First-principles data

a bilayer of α-In2Se3-type Al2Se3 (fourfold side down) sliding from AbBcA BcCaB to AbBcA CaAbC stacking, sites lettered from the bottom, anions in capitals
functional: rev-vdW-DF2
remark: not checked against measurements; rough, as the gap is nearly or fully closed; sensitive to the choice of valence shells; a change to the β form may be easier than sliding
sliding barrier (out of AbBcA BcCaB stacking): 18.32 meV per unit cell
sliding barrier per area (out of AbBcA BcCaB stacking): 1.493 meV/Å²
sliding barrier (out of AbBcA CaAbC stacking): 11.77 meV per unit cell